crystal & space group & case & method & remark & result \\
\hline
rutile GeO2 & P42/mnm & Fe on Ge's site, net spin 4 μB at charge 0 and 5 μB at charge -1, in a metastable form at charge 0 & HSE06 + one-dimensional multiphonon theory & from an extrapolated curve; other routes probably dominate; such values missed their lab check badly, and real capture can be far faster & direct NMP hole capture cross section, 300 K, charge state -1 3.7e-21 cm²; direct NMP hole capture cross section, 150 K, charge state -1 7.6e-21 cm²; direct NMP hole capture cross section, 450 K, charge state -1 2.3e-21 cm²; direct multiphonon hole capture coefficient at 300 K for the defect in charge state -1 3.8e-14 cm³/s; local Arrhenius activation energy of the cross-section for capturing a hole at charge -1, near 300 K -0.03 eV \\
cubic GaAs & - & $\mathrm{Ga_{As}}$-$\mathrm{Ga_{As}}$ pair, charge +1, spin 1/2, about Cs symmetry, nucleus: Ga with 4 As at 2.44 to 2.45 Å, 5.72 Å from the atom with the most spin, mean of 2 alike & PBEsol on HSE06 geometries & the ground state is unsure & site spin magnetisation (Voronoi-cell integration) 0.021 electrons \\
V_O near the amorphous-Al$_{2}$O$_{3}$/SnO(001) interface & - & 7.6 Å into the SnO from interface 1, total charge 0, reaction: the O vacancy + H2 → 2 H on its cations & HSE06+D3(BJ) & one path at one site in one model; not checked against measurements & relative energy of the initial state (zero: separated neutral site and H$_{2}$ gas molecule) 1.08 eV; transition-state energy relative to the isolated neutral site and gas-phase H$_{2}$ 1.34 eV; FS energy referenced to the separated reactants, neutral site and gas-phase H$_{2}$ 0.35 eV \\
bare Cu(100) & - & ordered monolayer of the carboxylic acid C7H5F9O2 (R-COOH → RCOO* + ½ H2, R = 1H,1H,2H,2H-perfluorohexyl), 3.16 molecules per nm², 1 per cell & rev-vdW-DF2 & this kind of calculation missed its lab check; such changes were mostly too negative & ΔWF upon coating 0.66 eV \\
zinc-blende GaSb & F$\bar{4}$3m & $\mathrm{Hf_{Ga}}$ center, +1 charge state, 1 × 10²⁰ defects per cm³, excluding phonon scattering by free carriers & r²SCAN + T-matrix and Boltzmann transport & this method missed its lab check on dopants that give free carriers; the defect's scattering is probably a little low & suppression of the phonon thermal conductivity at 300 K 59 %; added lattice thermal resistivity Δ(1/κ$_{L}$) at 300 K 40 m K/kW \\
hydroxyl-covered monoclinic ZrO$_{2}$(001) with a bridging OH density of 7.5 × 10¹⁴ cm⁻² & - & C atom (in C4H13HfN2O; bonded to 3 H and N; one of 4 alike) of the adsorbed product of the step O-Hf(NMe2)3* + H2O → O-Hf(NMe2)2(OH)* + HNMe2 (earlier: Hf(NMe2)4 binds at O-H and loses NMe2 as HNMe2), surface coverage 0.93 nm⁻² & PBEsol ΔSCF on r²SCAN+rVV10 geometries & not checked against measurements; the product may have lower forms & C 1s CLS referenced to C bonded to 3 H and N in free Hf(NMe2)4, average of 8 like atoms -0.48 eV \\
monoclinic-phase (001) HfO$_{2}$ on top of a-SiO$_{2}$ & - & Hf atom (bonded to 5 O at 1.96 to 2.40 Å; 1.8 Å from the defect's centre; 1.3 Å into the monoclinic HfO2 from the interface) at an O vacancy (charge -2; 2.5 Å into the monoclinic HfO2 from the interface) in a stack & r²SCAN ΔSCF on HSE06 geometries & atoms' shifts narrowly missed their lab check; one small model of the interface; the frozen core made Hf's shifts 21% too large in test molecules & Hf 4f core-level shift relative to the same atom in the defect-free structure -2.48 eV \\
w-AlN & - & $\mathrm{Ti_{Al}}$ center, charge -1, spin 1, about C3v symmetry, nucleus: N with 4 Al at 1.89 Å, 4.26 Å from the atom with the most spin, mean of 6 alike & PBEsol on HSE06 geometries & - & a$_{iso}$(¹⁴N) 0.77 MHz; dipolar hyperfine coupling T of ¹⁴N (A∥ = A$_{iso}$ + 2T) 0.08 MHz; e²Qq/h (¹⁴N) -0.16 MHz; site spin magnetisation (Voronoi-cell integration) 0.003 electrons \\
aqueous cleavage of the Si-As bond of SiH2(OH)-AsH2 (a cluster model of arsenic-doped silicon) by acid hydrolysis with H3O⁺ & - & associative pathway, 3 additional explicit waters, etchant concentration 1 mol/L & PBE0-D3(BJ)/SMD//B3LYP-D4 & this method missed its lab check; probably too high, as the hydronium must stay beside the bond & Gibbs energy change ΔG for forming the prereaction complex from the separated reactants at 25 °C 25.1 kJ/mol; Gibbs energy of the first transition state relative to the separated reactants, 2 H transfers, 25 °C 73.9 kJ/mol; ΔG for forming the first intermediate from the separated reactants at 25 °C, prior to bond cleavage 61.1 kJ/mol; G$_{rel}$ of intermediate 2 (adduct, 25 °C, reference: reactants at infinite separation) 43.8 kJ/mol; ΔG$_{PC}$ relative to isolated reactants (T = 25 °C) -22.0 kJ/mol \\
SiH$_{2}$Cl–H bond-breaking step SiH$_{3}$Cl* → SiH$_{2}$Cl* + H* on Ni-terminated δ-Ni$_{2}$Si(100) (b < a < c) with 5.7 Cl nm⁻² preadsorbed & - & 1.05 nm² surface supercell & rev-vdW-DF2 & this method missed its lab check on clean surfaces' barriers; the layer rearranges into a higher form than its reference, and a lower one may exist; the barrier may be too high, as the path starts above the reactants' lowest state & activation energy from the adsorbed reactant 0.37 eV \\
freestanding (112)-oriented tetragonal HfO$_{2}$ (P42/nmc) thin film with a thickness of 8 cation layers & - & atomic oxygen chemisorbed as peroxide, 1 per side in each 36 Å² surface cell, axes of the 3.6 × 3.6 × 5.2 Å cell & one-shot HSE06 on r²SCAN+rVV10 orbitals and geometries & this method missed its lab check; the k-mesh can miss a band edge & IP (bulk VBM, average of both sides) 8.31 eV \\
a single Bi adatom on bare InAs(110) & - & - & transition-state theory on HSE06//r²SCAN+rVV10 with r²SCAN+rVV10's prefactor & the same calculation in r2SCAN+rVV10 missed its lab check on barriers & single-path hopping rate in the second most favourable direction at 25 °C 8.2e-06 s⁻¹; single-path hopping rate in the second most favourable direction at 100 °C 0.026 s⁻¹; single-path hopping rate in the second most favourable direction at 250 °C 260 s⁻¹; single-path hopping rate in the second most favourable direction at 400 °C 42000 s⁻¹ \\
amorphous InGaZnO$_{4}$ with 6.9 OH/nm² & - & band of the bend of OH bonded to Ga and In (mixed with the bend of OH bonded to two Zn; the lower in wavenumber of 2 such; one mode per cell) at the reacting site before the step O-SiH3* + H2O → O-SiH2(OH)* + H2 (earlier: SiH3(NiPr2) binds at O-H and loses NiPr2 as HNiPr2), 1.2 nm² supercell & PBEsol & not checked against measurements; one small patch, and a learned potential made the glass & surface-normal component of the infrared intensity per cell 0.3 km/mol \\
slab of Ge(110) whose top-layer atoms are each capped with one H & - & etch step (*Ge)(*GeH)2Ge(CH3) + H2O(g) → (*Ge)(*GeH)Ge(CH3)(OH) + *GeH2 (H2O breaking the Ge-Ge chain bond), 1.36 nm² supercell & RPBE//r²SCAN+rVV10 & not checked against measurements & reactant adsorption energy (negative if bound) 0.00 eV; reaction energy from separated reactants to product 2.01 eV; reaction energy from separated reactants to product at the most favorable site found 1.88 eV \\
metathesis reaction TaH$_{3}$(CH$_{3}$O)$_{2}$ + SiH$_{4}$ → TaH$_{4}$(CH$_{3}$O) + SiH$_{3}$OCH$_{3}$ in the gas phase & - & - & r²SCAN-D4//ωB97X-D3(BJ) & not checked against measurements; the saddle lies below the separated products & enthalpic barrier at 298 K from infinitely separated reactants along the singlet reaction path 48.4 kJ/mol \\
amorphous indium zinc oxide with an atomic In:Zn ratio of 2:1 & - & O atom (neighbours Zn at 1.99 Å (which has 4 O), In at 2.09 Å (4 O), In at 2.18 Å (5 O), In at 2.30 Å (5 O); 2.65 Å from the defect) at an O vacancy holding one H (charge +1; as H on metal; the missing O was bonded to 4 In; nearest metals In at 1.9 Å, In at 2.4 Å, In at 2.4 Å, In at 2.8 Å and Zn at 3.5 Å) & HSE06 on r²SCAN geometries & such values missed their lab check; a learned potential made the glass & ¹⁷O quadrupole coupling C_Q (eQV_zz/h) -2.22 MHz; quadrupolar asymmetry 0.71 \\
reaction of GeHI$_{3}$ with HI to form GeI$_{4}$ and H$_{2}$ in the gas phase & - & - & transition-state theory with Eckart tunneling on ωB97M-V//ωB97X-D3(BJ) & this method missed its lab check on rates & log10 of the per-collision reaction probability at 100 °C in the high-pressure limit -29.3; log10 of the per-collision reaction probability at 200 °C in the high-pressure limit -24.0; log10 of the per-collision reaction probability at 300 °C in the high-pressure limit -20.5; log10 of the per-collision reaction probability at 400 °C in the high-pressure limit -18.0 \\
reaction O$_{2}$* → 2 O* on Ir(111) precovered with 2.5 Me-amd per nm² & - & 1.61 nm² cell, Me-amd: N,N'-dimethylacetamidinate & harmonic transition-state theory on RPBE//rev-vdW-DF2 & - & log10 of the reverse rate coefficient in s⁻¹ per surface site at 300 °C, for unit coverages of the reacting species -2.5 \\
h-BN & - & $\mathrm{B_{N}}$-$\mathrm{V_{N}}$ pair, at the measured lattice, charge 0, spin 1/2, about Cs symmetry, nucleus: B with 1 N at 1.49 Å and 1 B at 1.63 Å, 1.63 Å from the atom with the most spin & r²SCAN on HSE06 geometries & the sign means little, as η is near 1 & nuclear quadrupole coupling constant of ¹¹B 3.47 MHz \\
clean Ru(0001) & - & band of the symmetric W-F stretch of F bonded to Ru and W (one mode per cell) at the reacting site before the step WF4* → WF3* + F* (earlier: WF6 dissociates at its bond to F, then the fragment gives F to the face), 1.0 nm² supercell & rev-vdW-DF2 & not checked against measurements & surface-normal component of the infrared intensity per cell 1.8 km/mol \\
SiH$_{4}$* → SiH$_{3}$* + H* on Mo(110) precovered with 2.7 N(CH$_{3}$)$_{2}$/nm² & - & 1.12 nm² surface supercell & RPBE//rev-vdW-DF2 & the clean surface's value is doubtful & change in transition-state energy from the clean surface, with both energies relative to the gas 0.03 eV \\
Au & Fm-3m & Cl migration by the interstitial mechanism, at the highest saddle for diffusion in three dimensions, Cl next to 7 Au & r2SCAN & rough, from a coarse k-mesh & defect relaxation volume 34.6 Å^3 \\
(001)-oriented polar orthorhombic HfO$_{2}$ (space group Pca2_1) between short-circuited titanium-terminated TiN(111) electrodes & - & 8 cation planes thick, rock-salt TiN strained to fit the film, abrupt single-domain model, polarization counted from cubic fluorite, with 1/2 O removed for each outermost cation at its top interface, polarized away from the top interface & PBEsol on r²SCAN+rVV10 geometries & not checked against measurements; includes any change in the interface's reconstruction & O extraction energy from the stoichiometric interface (μ$_{O}$ from O$_{2}$ at 0 K, no correction applied) 5.41 eV per O removed \\
amorphous In-Ga-Zn oxide (In:Ga:Zn = 2:3:1) & - & In atom (bonded to 6 O; 3.93 Å from the defect) at an O vacancy holding one H (charge +1; as H on metal; the missing O was bonded to 2 In, 1 Ga and 1 Zn; nearest metals Ga at 2.1 Å, In at 2.2 Å, Zn at 2.3 Å, In at 2.9 Å and Ga at 3.5 Å) & r2SCAN & such values missed their lab check, which had only other elements; a learned potential made the glass & quadrupole coupling constant C_Q of ¹¹⁵In -158 MHz; quadrupolar asymmetry 0.28 \\
Q³ α-cristobalite SiO$_{2}$(101) surface (4.9 SiOH nm⁻²) & - & band of the antisymmetric N-C stretch of CH3 bonded to N (mixed with the rock of CH3 bonded to N; the lower in wavenumber of 2 such; one mode per cell) at the reacting site after the step O-SiMe3* + ZrCp(NMe2)3 → O-Zr(C5H5)(NMe2)2* + SiMe3(NMe2) (earlier: SiMe3(NMe2) binds at O-H and loses NMe2 as HNMe2), 1.6 nm² supercell & r²SCAN+rVV10 & such values missed their lab check in r2SCAN+rVV10; the product may have lower forms & harmonic frequency ω 1133 1/cm \\
alpha-GaN & - & $\mathrm{Mn_{Ga}}$-$\mathrm{V_{Ga}}$ pair, charge +2, spin 5/2, about Cs symmetry, nucleus: Ga with 4 N at 1.93 to 1.95 Å, 5.17 Å from the atom with the most spin & PBEsol on HSE06 geometries & a state with opposed spins is lower; the ground state is unsure; not a gapped ground state in this method; the isotropic part lacks core polarization & isotropic hyperfine parameter a(⁶⁹Ga) -18.1 MHz; ⁶⁹Ga anisotropic hyperfine parameter b (A∥ = a + 2b) 0.43 MHz \\
interstitial H near the interface of nitrided SiO2 on Si0.75Ge0.25(110) strained to Si & - & 9.5 Å into Si$_{0.75}$Ge$_{0.25}$ from interface 1, Si coordination 2 (charge +1) and 1 (charge -1) & r2SCAN & one site in one model; shallow levels aren't counted & stable defect charge at E$_{F}$ − E$_{V}$ = 0, with E$_{V}$ that of Si$_{0.75}$Ge$_{0.25}$ 1 e; equilibrium charge state with E$_{F}$ at the conduction band edge of Si$_{0.75}$Ge$_{0.25}$ -1 e \\
ordered Mg$_{0.5}$Zn$_{0.5}$Se & P$\bar{4}$m2 & $\mathrm{Zr_{Zn}}$ center, ordered alloy, chemical potentials referenced to the elemental phases & r²SCAN+rVV10 with HSE06 band edges & not checked against measurements & defect formation energy at mid-gap -0.21 eV; favoured charge state with the Fermi energy at the middle of the band gap 2 e \\
amorphous SiO2 on amorphous InGaZnO4 & - & O vacancy with added 2 H (charge +4; 6.0 Å into the amorphous InGaZnO4 from the interface; nearest its centre are O at 2.0 Å, O at 2.2 Å and H at 2.3 Å) in a stack & PBEsol on HSE06 geometries & atoms' shifts narrowly missed their lab check; one small model of the interface; includes a wider rearrangement of the stack; an unsure alignment; the passivant doesn't stay bonded at the defect & initial-state contribution to the defect-induced O 1s binding-energy shift ΔE$_{B}$ of an individual atom 3.0 Å from the defect center (algebraically higher of 2 distinct shifts at that distance) 1.40 eV; Zn 2p ΔBE due to the defect (initial state, single atom, r = 3.2 Å from the defect centre) 0.27 eV; Ga 2p ΔBE due to the defect (initial state, single atom, r = 3.2 Å from the defect centre) 0.52 eV; Zn 2p ΔBE due to the defect (initial state, single atom, r = 3.3 Å from the defect centre) 1.02 eV; In 3d ΔBE due to the defect (initial state, single atom, r = 3.4 Å from the defect centre) 0.90 eV; In 3d ΔBE due to the defect (initial state, single atom, r = 3.5 Å from the defect centre) 0.67 eV \\
amorphous indium gallium oxide with an atomic In:Ga ratio of 2:1 & - & O atom (bonded to 1 In and 2 Ga; 2.85 Å from the defect) at an O vacancy (charge 0; the missing O was bonded to 3 In and 1 Ga; nearest metals In at 2.0 Å, In at 2.1 Å, In at 2.1 Å, Ga at 2.3 Å and Ga at 4.0 Å) & LAK on r²SCAN geometries & such values missed their lab check; a learned potential made the glass; it may ionize in a larger cell & ¹⁷O quadrupole coupling C_Q (eQV_zz/h) 4.63 MHz \\
H-covered 2×2 InN(0001) with adsorbed N adatoms & - & reaction GeH4(g) + H* → GeH3* + H2(g) (exchange with a surface group; the molecule's H atom bonds to the surface group's H atom, and the rest of the molecule stays on the surface) at a surface N adatom, surface cell area 1.30 nm² & RPBE//r²SCAN+rVV10 & not checked against measurements & activation energy from the adsorbed state 1.47 eV; apparent barrier referenced to separated reactants 1.68 eV; reverse activation energy from an intermediate 2.06 eV; overall energy barrier including desorption (largest rise from any state to a later one) 1.68 eV \\
the aqueous equilibrium [Ce(H2O)8]³⁺ + C2H4O7P2⁴⁻ ⇌ [Ce(C2H4O7P2)(H2O)4]⁻ + 4 H2O & - & ligand, in any protonation state: 1-hydroxyethane-1,1-diphosphonate & PBE0-D3(BJ)/SMD//B3LYP-D4 with no outer waters & the same calculation in ωB97M-V/SMD missed its lab check; the method's mean absolute error on like measurements is 10.0 log units & common logarithm of the equilibrium binding constant at 25 °C 34.3 \\